| Compound | Space group | Case | Functional | Remark | Result |
|---|---|---|---|---|---|
| ThSc3As4 | Pm-3m | Ta substitutional on Th, site fraction 1/4 | r2SCAN | - | DOS within ~0.4 eV of E_F 0.270 states/eV per atom |
| Fe2CoNiAl4 | P4/mmm | - | r2SCAN | - | DOS within ~0.4 eV of E_F 0.359 states/eV per atom; mixing energy relative to FeNiAl2 and FeCoAl2 in the Fm-3m structure -15.44 meV atom⁻¹ |
| VZn3 | Pm-3m | - | WC | - | DOS within ~0.4 eV of E_F 0.492 states/eV per atom |
| indium bismuthide (InBi) | P4/nmm | - | PBE | - | DOS within ~0.4 eV of E_F 0.367 states/eV per atom |
| HfZrTiN3 | P3m1 | neutral N vacancy defect (next to 3 Ti and 3 Zr), 24-atom host supercell | PBE | - | DOS within ~0.4 eV of E_F 0.378 states/eV per atom |
| TaS2 | - | Fe substituting for Ta in a sheet, 1 in 12 | PBEsol | doubtful | DOS within ~0.4 eV of E_F 0.326 states/eV per atom |
| Ag3Cu3Sn2 | Pm | Cd substitutional on Ag (site 1 of 3), 16.7% Cd doping | TPSS | - | DOS within ~0.4 eV of E_F 0.250 states/eV per atom |
| ordered Ga2.5Al0.5N2P | P3m1 | O substitutional on N (site 4 of 4), 8.33% O doping | r2SCAN | - | DOS within ~0.4 eV of E_F 0.066 states/eV per atom |
| dititanium carbide (Ti2C) | Fd-3m | - | PBEsol | - | DOS within ~0.4 eV of E_F 0.543 states/eV per atom |
| NbSSe | P3m1 | - | PBE+D3(BJ) | doubtful | DOS within ~0.4 eV of E_F 0.700 states/eV per atom |
| ordered Si0.5Sn0.5 | P3m1 | Bi substitutional on Sn (next to 3 Si and 1 Sn), site fraction 1/12 | LDA | - | DOS within ~0.4 eV of E_F 0.246 states/eV per atom |
| Ti2HfCN2 | Immm | Bi substituting for Ti, 25% Bi | r2SCAN | - | DOS within ~0.4 eV of E_F 0.366 states/eV per atom |
| Y2CoGa8 | P4/mmm | neutral Ga vacancy (site 2 of 3), 33-atom cell | PBE | - | DOS within ~0.4 eV of E_F 0.344 states/eV per atom |
| YPt2Si2 | P4/nmm | - | PBEsol | - | DOS within ~0.4 eV of E_F 0.456 states/eV per atom |
| In6N5P | P3m1 | neutral N vacancy defect (site 4 of 5), 36-atom host supercell | r2SCAN | - | DOS within ~0.4 eV of E_F 0.121 states/eV per atom |
| NbWSe4 | P-6m2 | neutral W vacancy defect, 24-atom host supercell | r2SCAN | - | DOS within ~0.4 eV of E_F 0.670 states/eV per atom |
| YCoGa5 | P4/mmm | neutral H interstitial defect, 28-atom host supercell | PBEsol | - | DOS within ~0.4 eV of E_F 0.346 states/eV per atom |
| palladium silicide (Pd2Si) | P31m | neutral Si vacancy defect (site 2 of 2), 27-atom host supercell | PBE | - | DOS within ~0.4 eV of E_F 0.356 states/eV per atom |
| Au3Ag3Sn2 | Amm2 | neutral Au vacancy defect (site 1 of 2), 32-atom host supercell | PBE+D3 | - | DOS within ~0.4 eV of E_F 0.302 states/eV per atom |
| ordered Ta0.5Nb0.5Mo2P3 | Cm | - | r2SCAN+rVV10 | - | DOS within ~0.4 eV of E_F 0.426 states/eV per atom |
| L10 PdPt | P4/mmm | - | PBEsol | - | DOS within ~0.4 eV of E_F 1.518 states/eV per atom; mixing enthalpy (reference states: Pd and Pt, both in space group Fm-3m) -32.79 meV atom⁻¹ |
| cubic molybdenum(VI) oxide | - | - | PBE | - | DOS within ~0.4 eV of E_F 0.197 states/eV per atom |
| Pt3S2Se4 | P-3m1 | neutral Pt antisite on the Se site (site 2 of 2), 36-atom host supercell | r2SCAN+D3(BJ)-ATM | - | DOS within ~0.4 eV of E_F 0.167 states/eV per atom |
| NbW2MoSe8 | P-6m2 | Bi substitutional on W, 12.5% Bi doping | r2SCAN | - | DOS within ~0.4 eV of E_F 0.302 states/eV per atom |